Simulation summary

crystal; symmetry; method; remark; energy of mixing from NaLaTi2O6 and LiLaTi2O6 in the P4/mmm structure [meV/atom]
NaLiLa2Ti4O12; I4/mmm, tetragonal; r²SCAN; doubtful: the cell and its end members may not have kept one structure; 0.054